Calculated properties

formula & symmetry & case & method & remark & result \\
\hline
the reaction ZrF4* + Si* → ZrF3* + SiF* on Si-terminated ZrSi2(021) (axes c < a < b) & - & - & RPBE//rev-vdW-DF2 & this method puts whole depositions too far uphill & surface reaction energy ΔE, each adsorbate in its own cell -0.49 eV \\
wurtzite GaN & P63mc & Rh on Ga's site, charge +1, spin 1/2, about C1 symmetry, nucleus: Ga with 4 N at 1.93 to 1.97 Å, 3.19 Å from the atom with the most spin & r2SCAN on HSE06 geometries & the isotropic part lacks core polarization; in a test radical the isotropic part was over 25% off the all-electron value & Fermi contact term for ⁶⁹Ga -26.9 MHz; b(⁶⁹Ga) (axial hf term, A∥ = a + 2b) -1.24 MHz \\
tungsten carbide & P$\bar{6}$m2 & Br trapped at a vacancy of W, Br with 6 C and 2 W neighbors & r2SCAN+rVV10 on rescaled r2SCAN geometries & not checked against measurements; the small cell strains the interstitial, raising its energy & interstitial Br–vacancy binding energy without zero-point correction (positive = attractive) 7.95 eV; Br–vacancy binding energy (relative to interstitial Br, positive for attraction, with r2SCAN ZPE correction) 7.99 eV \\
initially bare anatase TiO2(001), after replacing 7.0 O per nm² by 2 Cl each & - & reaction O(surface) + 2 HCl(g) → 2 Cl(surface) + H2O(g), 1.28 nm² cell & r2SCAN+rVV10 & not checked against measurements; a rebuilt layer, which a real surface needn't reach; the starting surface has a lower form & mean energy change of the reaction on going from zero to this coverage -0.93 eV; mean ΔE$_{rxn}$ from 5.5 nm⁻² up to this coverage -0.15 eV \\
freestanding (011)-oriented Hf$_{0.5}$Zr$_{0.5}$O$_2$ thin film 8 cation layers thick, cut from the ferroelectric orthorhombic Pca2_1 phase & - & polarization along c, alternating Hf and Zr planes, 2 F⁻ adsorbed on the positive surface and as many O replaced by F on the negative surface per 37 Å² cell & LDA on r2SCAN+rVV10 geometries & not checked against measurements; includes the effect of the field from its faces' net charge; it may have no barrier to the lower form; only metastable & excess energy normalised to surface area, averaged over both sides, taking the crystal and free HF and H$_2$O at 0 K as zero 0.737 J/m2; energy above the monoclinic bulk (space group P21/c), with HF and H$_2$O referenced to the free molecules at 0 K 258.8 meV per cation \\
clean (0001) surface of ruthenium & - & C atom (in CH3; bonded to 3 H, and to 3 Ru of the surface) of reacted AlMe2(OiPr) (split into C4H10AlO (on Ru) and CH3 (on Ru)), surface coverage 0.99 nm⁻² & r2SCAN ΔSCF on r2SCAN+rVV10 geometries & not checked against measurements; other products may be lower & ΔBE (C 1s, adsorbate-free surface WF added) vs. C bonded to 3 H and Al in the gas-phase DMAI monomer, AlMe2(OiPr) -0.38 eV \\
H-terminated Si(001)-(2×1) under −1.5% biaxial strain & - & neutral N atom on Si's site, 2.29 nm² supercell & rev-vdW-DF2//r2SCAN+rVV10 & r2SCAN+rVV10 missed its lab check; includes a rearrangement of the surface & energy of the atom in the outermost layer relative to the ninth layer -0.72 eV; E$_{seg}$, 9th → 3rd layer, between dimer rows (negative if favorable) 0.27 eV; segregation energy from layer 9 to layer 3 (beneath a dimer row), negative if favorable -0.46 eV; segregation energy from the ninth to the fourth atomic layer (between the dimer rows), negative if favourable 0.17 eV; segregation energy from the ninth to the fourth atomic layer (under a dimer row), negative if favourable -0.35 eV; segregation energy from layer 9 to layer 6, negative if favorable 0.02 eV \\
hydroxylated monoclinic HfO2(001), with 7.6 bridging OH per nm² & - & C atom (bonded to 3 H and C; 4.4 Å above the adsorbate-free surface's top heavy atom) of intact adsorbed acetylacetone (enol), coverage 0.95 per nm² & r2SCAN on r2SCAN+rVV10 geometries & at best metastable, as a reacted form is lower & Bader atomic charge q(C) in the electronic ground state 0.07 e; net Bader charge of the core-ionized carbon atom, core-hole charge included -1.10 e; adsorbate's uptake of Bader electrons in response to core ionisation (overstates the charge transfer) 0.10 \\
gaseous RuH2Cl2 & - & name: dichlorodihydridoruthenium & binary-encounter-Bethe (BEB) theory on Hartree-Fock orbitals with an ωB97M-V threshold & not checked against measurements & total cross section for ionization by electron impact at 12 eV 0.0873 Å²; total cross section for ionization by electron impact at 15 eV 1.21 Å² \\
cleavage of the Si–O bond by aqueous OH⁻ in the Si(OH)F$_2$-OSiH$_3$ cluster model of SiO$_2$ & - & no extra explicit H2O, [etchant] = 1 M, associative mechanism & LC-ωPBE-D3(BJ)/SMD//B3LYP-D4 & this method missed its lab check; with so few waters the barrier may be far off & effective activation Gibbs energy at 25 °C (maximum rise above the lowest preceding minimum, reactants included) 74.6 kJ/mol; log10(k$_{Eyring}$/s⁻¹) per bond at 25 °C with 1 mol/L etchant -0.3 \\
the gas-phase abstraction Al(CH3CH(CH3)O)(CH3)2 + O → Al(CH3C(CH3)O)(CH3)2 + OH & - & - & r2SCAN-D4//ωB97X-D3(BJ) & the same calculation in ωB97M-V missed its lab check on activation energies; the saddle lies below the separated products & ΔH‡ (298 K, triplet path, vs. separated reactants) -188.7 kJ/mol \\
clean (111) surface of aluminum & - & band of the C-C stretch of CH bonded to two C and Ru (the lower in wavenumber of 2 such; one mode per cell) at the reacting site after the step RuCp2 → Ru(C5H5)* + C5H5*, 1.1 nm² surface cell & r2SCAN+rVV10 & such values missed their lab check in r2SCAN+rVV10; the product may have lower forms & harmonic frequency 1121 cm⁻¹; vibrational wavenumber in the harmonic approximation with hydrogen exchanged for deuterium 1064 cm⁻¹ \\
In-Zn-O in the amorphous phase (In:Zn at. ratio 1:2) & - & Zn atom (with a share of the trapped electrons; neighbours O at 2.01, 2.04 and 2.04 Å; nearest metal Zn at 2.45 Å; 1.74 Å from the defect) at an O vacancy holding one H (charge -1; as H on metal; the missing O was bonded to 4 Zn; nearest metals Zn at 1.7 Å, Zn at 1.7 Å, Zn at 1.9 Å, Zn at 2.3 Å and Zn at 3.2 Å) & r²SCAN & not checked against measurements; a learned potential made the glass; it may ionize in a larger cell; metals trap two of the electrons, and in HSE06 such forms are almost never as stable as charge +1; without the cell's charged background, about 0.2 eV higher per unit of positive charge; with the core hole its sign may differ & initial-state Zn 1s binding energy relative to the average for zinc in the defect-free film 0.78 eV; change in the atom's initial-state Zn 1s binding energy on introducing the defect 0.69 eV \\
amorphous SiO$_2$ surface with 4.1 OH groups per nm² & - & band of the bend of CH bonded to two C and Ru (the 4th highest in wavenumber of 4 such; 6 modes per cell) at the reacting site before the step O-H* + O-Ru(C5H5)* → (O)2Ru* + CpH (earlier: RuCp2 binds at O-H and loses Cp as CpH), 1.5 nm² surface cell & r2SCAN+rVV10 & such values missed their lab check in r2SCAN+rVV10; one small patch, and a learned potential made the glass & harmonic vibrational frequency of the band's lowest mode 828 cm⁻¹; harmonic vibrational frequency of the band's highest mode 901 cm⁻¹ \\
Si$_3$H$_8$(ads) → SiH$_3$SiHSiH$_3$(ads) + H(ads) over Cp-precovered (1.9 per nm²) Ni/Si-terminated NiSi(111) & - & supercell area of 1.54 nm² & r2SCAN+rVV10//rev-vdW-DF2 & the same calculation in rev-vdW-DF2 missed its lab check on clean surfaces' barriers; the saddle has no imaginary mode on a rigid slab; getting through the layer probably has a higher barrier; the top lies below the separated reactants or products & activation energy from the adsorbed reactant -0.08 eV; E$_a$ of the reverse step, with the products adsorbed apart as the reference 1.49 eV; transition-state energy relative to the gas-phase reactant -0.66 eV \\
bare θ-TaN(0001), ending in Ta & - & C atom (in C2H5O; bonded to 3 H and C) of reacted EtOH (split into C2H5O (on Ta) and H (on Ta)), surface coverage 1.12 nm⁻² & r2SCAN ΔSCF on r2SCAN+rVV10 geometries & not checked against measurements; the surface is metastable, as it has a lower form; other products may be lower & core-level C 1s binding-energy shift (relative to C bonded to 3 H and C in gaseous EtOH, after adding the adsorbate-free surface's work function) -0.67 eV; initial-state part of the C 1s shift (relative to C bonded to 3 H and C in gaseous EtOH, after adding the adsorbate-free surface's work function) 1.50 eV; final-state (screening) part of the C 1s shift (relative to C bonded to 3 H and C in gaseous EtOH, after adding the adsorbate-free surface's work function) -2.17 eV \\
Ga vacancy near the pseudomorphic Al$_{0.25}$Ga$_{0.75}$N/GaN(0001) interface & - & GaN (000$\bar{1}$) N-face against Al$_{0.25}$Ga$_{0.75}$N, interface 2, 1.6 Å into GaN, site bonded to 4 N & TASK & one site in one model; the defect moves or rebonds away from this site; a broken-symmetry spin state; the same calculation in HSE06 missed its lab check & effective correlation energy U for defect charge q = +2 -1.12 eV; effective correlation energy U for defect charge q = +1 0.42 eV \\
(110)-oriented silicon with hydrogen surface termination outside the reaction site & - & band of the Ge-H stretch of GeH3 bonded to Ge (mixed with the Si-H stretch of SiH bonded to three Si; 2 modes per cell) at the reacting site after the step Ge2H6(g) → GeH3* + GeH3* (at two bonded surface atoms (bare Ge and bare Ge)), 1.3 nm² surface cell & GGA-PBEsol & not checked against measurements; the product may have lower forms; rough, from few k-points & IR intensity per cell summed over both in-plane directions 580 km/mol \\
beta-silicon nitride & - & vacancy–Hf defect pair (V$_\text{N}$–Hf$_\text{Si}$), ground-state configuration in each charge state & DD-r2SCAN & not checked against measurements & Ω$_{rel}$ for q = +1 with E$_F$ at the valence-band maximum 5.2 Å3; relaxation volume in charge state +1 with the Fermi level at the conduction band minimum 7.4 Å3; slope of defect formation energy vs. (001) biaxial tensile strain, charge state +1, Fermi level at VBM -123 meV/%; minimum ∂E$_{form}$/∂ε over orientations, uniaxial tension along [100] with lateral relaxation, charge state +1, Fermi level at E$_v$ -116 meV/%; max ∂E$_{form}$/∂ε for [100] uniaxial stress, tension positive, maximum taken over orientations, charge state q = +1, ε$_F$ = VBM 40 meV/% \\
rhombohedral lanthanum aluminate & - & Nb replacing La (Nb$_\text{La}$), chemical potentials referenced to the elemental phases & HSE & a hybrid suits this metal reservoir poorly; not checked against measurements & defect formation energy at the valence band maximum (q = -2) 16.00 eV \\
yttrium aluminum garnet (YAG) & - & Fe interstitial (Fe$_\text{i}$), dopant-favourable growth limit, μ_Fe − μ_Fe(elemental) = 0 eV & r2SCAN with HSE06 band edges & a lower state may be missing; not checked against measurements & defect formation energy at the valence band maximum (q = +2) -2.51 eV; defect formation energy at the valence band maximum (q = +1) 1.70 eV; defect formation energy at the valence band maximum (q = 0) 7.31 eV; defect formation energy at the valence band maximum (q = -1) 12.95 eV; defect formation energy at the valence band maximum (q = -2) 19.53 eV; formation energy with the Fermi level at midgap 3.74 eV \\
IrAl & Pm$\bar{3}$m & W replacing Al (W$_\text{Al}$) & RPBE on r2SCAN geometries & not checked against measurements; may not be converged with the cell's size & W impurity formation energy, referenced to bulk W and bulk Al 3.82 eV \\
bare Rh(111) & - & band of the scissor of NH2 bonded to two Rh (2 modes per cell) at the reacting site after the step N2H4 → NH2* + NH2* (N2H4 dissociates at its N-N bond), 1.0 nm² cell & r2SCAN+rVV10 & not checked against measurements; the product may have lower forms & absolute IR intensity A per cell (E-field perpendicular to the surface) 53 km/mol \\
scandium nitride & Fm$\bar{3}$m & fully relaxed (111)[11$\bar{2}$] shear deformation & RPBE & past the first instability in r2SCAN & τ$_{true}$(γ = 31.5%) 33.5 GPa; τ$_{true}$(γ = 35%) 34.6 GPa; τ$_{true}$(γ = 38.5%) 35.1 GPa; τ$_{true}$(γ = 42%) 35.4 GPa; τ$_{true}$(γ = 45.5%) 35.0 GPa; τ$_{true}$(γ = 49%) 34.3 GPa \\
In-Ga-Zn oxide (amorphous, 2:3:1 metal atomic ratio) & - & O atom (bonded to 3 Ga; 1.97 Å from the defect) at an O vacancy holding two H (charge +2; as one H on metal and a hydroxyl; the missing O was bonded to 2 In and 2 Ga; nearest metals Ga at 1.9 Å, Ga at 2.4 Å, In at 2.5 Å, In at 3.0 Å and In at 3.4 Å) & r²SCAN & such values missed their lab check; a learned potential made the glass & ¹⁷O NMR quadrupolar coupling parameter C_Q 4.70 MHz; electric-field-gradient (EFG) asymmetry η 0.43 \\
shorted FeCAP made of (001)-oriented Pca21 HfO$_2$ and (111)-oriented, nitrogen-terminated HfN electrodes & - & 8 cation layers, rock-salt HfN strained to match the film, abrupt interfaces, single domain, polarization referenced to cubic fluorite & HSE06 band edges on the r2SCAN+rVV10 line-up & this method missed its lab check; the electrode is strained by up to 5.8%; an electrode reconstructed & electron Schottky barrier height with polarization pointing away from the interface 2.74 eV; Φ$_n$ (P pointing toward the interface) 3.02 eV; depth of the valence-band maximum below the electrode Fermi level (P away from the interface) 3.47 eV; hole injection barrier at the electrode to which the polarization points 3.19 eV \\
(111) face of bare gold & - & ordered monolayer of the amine C12H27N (R-NH2 → RNH2*, R = dodecyl), areal density 4.58 nm⁻², 1-molecule supercell & rev-vdW-DF2 & this kind of calculation missed its lab check; such tilts were far too large; without the herringbone reconstruction & tilt angle of the tails relative to the surface normal 37 degrees \\
Ga adatom on free-standing monolayer 2H-WSe$_2$ & - & - & HSE & the spin is unsure; such sites, shapes and spins missed their lab check & net spin magnetic moment (q = -1) 0.0 μ_B \\
Rh(CH$_2$CHCH$_2$)(CO)$_2$* → Rh(CH$_2$CHCH$_2$)(CO)* + CO* over RhSi(011) in the MnP structure type (b < a < c), Si-terminated, carrying 12.6 Si/nm² & - & supercell area of 1.58 nm² & rev-vdW-DF2 & the barrier may be too high, as the path starts above the reactants' lowest state; the search may have missed a lower arrangement of the layer & d(Rh–O) at the transition state for the bond being cleaved 2.54 Å; rigid-slab imaginary frequency at the first-order saddle point, given as a positive number 123 cm⁻¹; Bader charge on the adsorbate in the transition state (net) -2.10 e; E$_{ZPE}$(TS) − E$_{ZPE}$(IS) -0.03 eV \\
B1 magnesium oxide & - & Li–Ga defect pair (Li$_\text{Mg}$–Ga$_\text{Mg}$), charge +1, spin 1/2, about Cs symmetry, nucleus: Mg with 6 O at 2.00 to 2.22 Å, 2.22 Å from the atom with the most spin & DD-PBE0 on HSE06 geometries & HSE06, which gave the structure, may spread the hole too far; the isotropic part lacks core polarization & ²⁵Mg Fermi contact term a$_{iso}$ 6.24 MHz; ²⁵Mg axial hyperfine parameter b (A∥ = a + 2b) -0.78 MHz \\
clean α-Al$_2$O$_3$(0001) & - & surface Al atom (bonded to 3 O, and to O of the adsorbate; 0.3 Å above the adsorbate-free surface's top heavy atom) beside intact adsorbed COS, surface coverage 0.73 nm⁻² & r2SCAN ΔSCF on r2SCAN+rVV10 geometries & its lab check passed, but had no case like this & Al 2p3/2 CLS relative to the substrate component 0.22 eV; Al 2p3/2 BE shift from the substrate line (initial-state part only) -0.20 eV; relaxation contribution to the Al 2p3/2 chemical shift with respect to the substrate peak 0.42 eV \\
a-Si$_4$O$_5$N$_2$ & - & reaction Si-N + HCl → Si-Cl + H-N of one molecule with one Si-N bond, with the molecule beside the bond before reaction, for one typical 1.71 Å Si–N bond, attacked Si bonded to 1 O and 3 N, leaving N to 3 Si at 113° and 119° to the bond & r2SCAN+rVV10 & a learned potential made the glass & net charge on the attacked Si by Bader partitioning 3.13 e; Bader charge q(N) of the leaving atom -2.32 e; partial charge (Bader) on the molecule's Cl -0.45 e; Bader charge on the transferred H atom 0.42 e \\